Calculated properties

GGA-PBEsol predicts that orthorhombic ordered AgGe0.5Si0.5Te2 [Fmm2, no. 42] (uniaxial strain ∥ [001]: +2%) has an electronic DOS in a window of about ±0.2 eV centered on the Fermi energy of 0.059 states/eV per atom, an energy difference ΔE with respect to the unstrained lattice of 0.784 meV per atom and a σ (uniaxial, tension positive) of 0.452 GPa. GGA-PBEsol predicts that trigonal IrMoO6Ru [P3m1, no. 156] (biaxial ε∥ = -2.4%, (0001) plane) has an electronic DOS in a window of about ±0.2 eV centered on the Fermi energy of 0.444 states/eV per atom, a spin polarization P close to the Fermi level of -18.77 %, a maximum site-projected spin moment of 1.059 μ_B, an energy difference ΔE with respect to the unstrained lattice of 16.45 meV per atom and a mean biaxial stress (tension positive) of -8.830 GPa. N12-SX gives tetragonal Hf2Mg2Sc [I4/mmm, no. 139] an electronic DOS in a window of about ±0.2 eV centered on the Fermi energy of 0.662 states/eV per atom. mBEEF gives orthorhombic Ag3Al3Ti2 [Pmmm, no. 47] an electronic DOS in a window of about ±0.2 eV centered on the Fermi energy of 0.721 states/eV per atom.